compound, space group, case, method, remark, result
4H-carborundum, #186, "Ga replacing C (Ga_C), 4H structure, defect on C_h with net charge +1 and 2 unpaired electrons, carrier scattering not included, mean over crystal directions", HSE06 (partly with r2SCAN force constants) + T-matrix and Boltzmann transport, "the same calculation in r2SCAN missed its lab check on dopants that give free carriers; the defect's scattering is probably a little low; leaves out scattering by the defect's spin or reorientation; from a small supercell, whose images affect the defect strongly", lattice heat conductivity for 1 × 10¹⁷ defects per cubic centimetre at 300 K 465 W/(m·K); κL at 300 K with 1 × 10¹⁸ defects/cm³ 426 W/(m·K); lattice heat conductivity for 1 × 10¹⁹ defects per cubic centimeter at 300 K 305 W/(m·K); 300 K lattice thermal conductivity at a defect density of 1E20 cm-3 146 W/(m·K)
free-standing (101) slab of polar orthorhombic (Pca21) HfO2 with 8 cation layers, -, "c-axis polarization, 3 H2O added to each side of the slab, in-plane cell area 36 Å²", r2SCAN+rVV10, not checked against measurements; it may have no barrier to the lower form; sensitive to the arrangement of H; only metastable; the k-mesh can miss a band edge, "EA (bulk band edge, positive polar face) -0.49 eV; depth of the bulk conduction band minimum below the vacuum level of the negative polar face 2.61 eV"
Mg at a Σ = 7 (321)[-111] symmetric tilt boundary in BCC Mo, -, "substitutional at the most compressed Mo site, one solute per 0.93 nm²", r²SCAN, this method missed its lab check, "solute segregation energy, referenced to a substitutional site in bulk Mo (negative values favour segregation) -0.12 eV"
amorphous In-Ga-Zn oxide (In:Ga:Zn = 5:1:3), -, "19 non-hydroxyl O atoms (those within 4 Å of the defect) at an O vacancy holding two H (charge +2; as one H on metal and a hydroxyl; the missing O was bonded to 3 In and 1 Ga; nearest metals Ga at 1.8 Å, In at 2.3 Å, In at 2.3 Å, In at 2.3 Å and In at 3.5 Å)", r²SCAN, "not checked against measurements; a learned potential made the glass; without the cell's charged background, about 0.2 eV higher per unit of positive charge", average defect-induced change in the initial-state O 1s binding energy of the same atoms 0.22 eV
gaseous Mo(NMe2)4⁺, -, "doublet, cation of: tetrakis(dimethylamido)molybdenum", ωB97X-D3(BJ), -, Mo–N distance (center to ligand) 1.893 Å; minimum bond angle θ(N–Mo–N) 109 deg; largest ∠N–Mo–N 110 deg
Si(111) covered by 1 ML H (one per top Si atom), -, "etch step F2(g) → F (on a further H) + F (on a further Si), with the surface's Si-H parted, which frees HF (the first reaction of F2 near the Si-Si back bond of (*Si)SiF3), 1.15 nm² surface cell", RPBE//r2SCAN+rVV10, not checked against measurements, reaction energy relative to the separated reactants -6.26 eV
"wurtzite AlN alloyed with In and Gd at 12.5% and 12.5% of the cation sites, respectively", -, "fully relaxed, single Al36In6Gd6N48 SQS, single domain", GGA-PBEsol, not checked against measurements, C11 289 GPa; C12 127 GPa; C13 111 GPa; C33 276 GPa; C44 81 GPa
freestanding (100)-oriented monoclinic ZrO2 (P21/c) thin film with a thickness of 6 cation layers, -, "NH groups replacing surface oxygen one for one, 2 per 28 Å² on each face", r2SCAN+rVV10, not checked against measurements; sensitive to the arrangement of H, "abs. face-to-face vacuum-level offset 0.00 eV; ionisation energy change ΔIE from the bare film (bulk band-edge reference, two-face average) -1.62 eV"
(101)-oriented α-cristobalite SiO2 with 4.9 × 10¹⁴ surface Si-CH3 groups/cm², -, "C atom (in C5H8O2; bonded to O and 2 C, and to C of the surface) of reacted acetylacetone (enol) (turned into C6H11O2 (with CH3 from the slab, on Si)), 0.61 nm⁻² coverage", r2SCAN+rVV10, other products may be lower, C–O bond length 1.48 Å; d_min(C–C) 1.50 Å; maximum bond distance r_max(C–C) 1.52 Å; distance from C to the surface C atom it is bonded to 1.53 Å; height relative to the topmost heavy atom of the surface before adsorption 0.8 Å
Ga2O3 in the amorphous phase, -, "O atom (bonded to 3 Ga; 2.66 Å from the defect) at interstitial H (charge -1; as H on metal; nearest metals Ga at 1.5 Å, Ga at 2.9 Å, Ga at 2.9 Å, Ga at 3.0 Å and Ga at 3.0 Å)", r²SCAN, such values missed their lab check; a learned potential made the glass; usually not the lowest form at this charge; includes a lasting rearrangement of the glass, nuclear quadrupole coupling constant C_Q of ¹⁷O -5.17 MHz; EFG tensor asymmetry 0.76
added Au atom in a-Ta36Si14N50, -, "inserted into the largest voids, then relaxed, average over sites", r²SCAN, not checked against measurements; a learned potential made the glass; the glass settled further at some sites, solution energy with respect to elemental bulk Au 1.40 eV
alpha-aluminum(III) oxide, -, "Ir replacing Al (Ir_Al), spin magnetic moments of 0 and 1 μB in charge states 0 and -1, respectively", r²SCAN, "the carrier changes its orbital on the way; from an extrapolated curve; such barriers missed their lab check, and real ones can be far lower", "classical electron-capture energy barrier from the crossing of the configuration-coordinate curves, initial charge 0 0.01 eV"
amorphous phase of In-Ga-Zn-O with 1:1:4 cation stoichiometry, -, "O atom (of a hydroxyl; neighbours Zn at 2.06 Å (which has 5 O), In at 2.12 Å (6 O); H at 0.971 Å; 0.97 Å from the defect) at interstitial H (charge -1; as a hydroxyl; nearest metals In at 2.4 Å, Zn at 2.5 Å, In at 2.6 Å, Zn at 2.6 Å and Ga at 3.5 Å)", LAK on r2SCAN geometries, "such values missed their lab check; a learned potential made the glass; it may ionize in a larger cell; metals trap two of the electrons, and in HSE06 such forms are almost never as stable as charge +1", nuclear quadrupole coupling constant C_Q of ¹⁷O -6.41 MHz; EFG tensor asymmetry 0.54
low-density a-InGaZnO4 (ρ = 5.53 g/cm³), -, "In atom (bonded to 5 O at 2.09 to 2.42 Å), non-defective cell, melt-quench realization 2", LAK on r2SCAN geometries, "such values missed their lab check, which had only other elements; a learned potential made the glass", nuclear quadrupole interaction constant C_Q(¹¹⁵In) -203 MHz
clean Ru(0001) surface, -, "reaction [C6H6N]* + RuCpEt(CO)2 → [C6H6N]Ru(C5H5)Et(CO)* + CO (RuCpEt(CO)2 = dicarbonyl(cyclopentadienyl)(ethyl)ruthenium) at a full inhibitor layer of aniline (bound by aniline → C6H6N* + ½ H2; 1.9 per nm²), A = 1.57 nm², P = 10 Pa", transition-state theory on optB88-vdW//r2SCAN+rVV10, not checked against measurements; with estimated vibrations, "lg(k/s⁻¹) for the reaction starting from the adsorbed state, 250 °C -7.1"
Ta3N5 glass, -, "reaction Ta-N + HF → Ta-F + H-N of one molecule with one Ta-N bond, one representative bond, d(Ta–N) = 1.91 Å, forming ∠Ta–N–Ta = 118° and 127°, attacked Ta bound to 5 N, leaving N to 3 Ta", r2SCAN+rVV10, this method missed its lab check on reaction energies; a learned potential made the glass; other bonds change too; the search is unsure in glasses with a metal; the molecule splits at another bond first; the attacked bond doesn't fully break, reaction Gibbs energy at 25 °C and 1 bar partial pressure of each gas 0.28 eV; reaction Gibbs energy at 400 °C and 1 bar partial pressure of each gas 0.87 eV; reaction Gibbs energy at 900 °C and 1 bar partial pressure of each gas 1.65 eV
Si36N22C28H54 model of a-SiCN:H at 39 at% H, -, "one CO molecule, static geometry at the minimum-energy site of one simulation cell, centre 2.22 Å from the closest atom of the guest-free glass, closest contact O···H = 2.52 Å", r2SCAN+rVV10, "the glass is a bond-switching model; for the intact gas, which may also react with the glass", harmonic vibrational frequency of the guest's highest mode with the glass atoms frozen 2150 cm^-1; 2nd highest harmonic normal-mode frequency of the gas species with the glass network fixed 160 cm^-1; 3rd highest harmonic frequency from the guest-only partial Hessian 130 cm^-1; harmonic vibrational frequency of the guest's 4th highest mode with the glass atoms frozen 130 cm^-1; harmonic vibrational frequency of the guest's 5th highest mode with the glass atoms frozen 90 cm^-1; harmonic vibrational frequency of the guest's 6th highest mode with the glass atoms frozen 60 cm^-1
Si substituting for Ru at the coincidence interface of RuAl(110) with Si-terminated 3C-SiC(111), -, "solute coverage 1 atom per 1.64 nm², 13:20 coincidence cell, 16.1° rotation, SiC strained 0.8% and -1.3%", GGA-PBEsol, "the same calculation in r2SCAN missed its lab check; an idealized interface, with no sites tried inside the SiC", "change in Griffith work of interfacial separation per solute atom (Rice-Wang, negative if embrittling), solute on the RuAl fracture surface -0.84 eV"
rutile germanium(IV) oxide, #136, Ru interstitial (Ru_i), r²SCAN, -, "nearest-neighbour distance dNN of Ru (neighbour: O), charge +4 1.87 Å; nearest-neighbour distance dNN of Ru (neighbour: O), charge +3 1.95 Å; nearest-neighbour distance dNN of Ru (neighbour: O), charge +2 1.97 Å; nearest-neighbour distance dNN of Ru (neighbour: O), charge +1 1.97 Å"
clean C54 TiSi2(001) surface, -, "N atom (bonded to 2 Si and 2 Ti of the surface) of adsorbed atomic N, 0.64 nm⁻² coverage", PBEsol ΔSCF on r2SCAN+rVV10 geometries, "not checked against measurements; the thin slab distorts; the surface is metastable, as it has a lower form", "N 1s CLS relative to N coordinated to 3 H in an isolated NH3 molecule, with the pre-adsorption surface work function added -4.72 eV"
reaction of adsorbed Zn(C2H5) with adsorbed H to form adsorbed Zn and adsorbed C2H6 on Ni(111), -, -, optB88-vdW//rev-vdW-DF2, this method puts whole depositions too far uphill, "surface reaction energy ΔE, each adsorbate in its own cell -0.10 eV"
AsIn4P3, #215, "Ti interstitial (Ti_i), chemically ordered alloy", r2SCAN+rVV10 with HSE06 band edges, a lower state may be missing; a charge may not be stable; such peaks were too low in GaN, emission peak energy for radiative electron capture in charge state +3 0.52 eV
Ta2O5 glass, -, "reaction Ta-O + NH3 → Ta-NH2 + H-O of one molecule with one Ta-O bond, on average for 3 bonds taken as representative", r2SCAN on r2SCAN+rVV10 geometries, "barely checked against measurements; a learned potential made the glass; probably about 0.2 eV too low, to judge by coupled cluster on molecules; the search is unsure in glasses with a metal; at some sites the attacked bond doesn't fully break; at some sites a higher saddle may lie on the way", saddle-point energy (isolated molecule + pristine glass taken as zero) 1.99 eV
Pb2ZrTiO6, R3m, Zn on Zr's site, DD-RSH-CAM, -, (0/2-) transition level above the valence band 0.54 eV; (0/2-) transition level below the conduction band 3.84 eV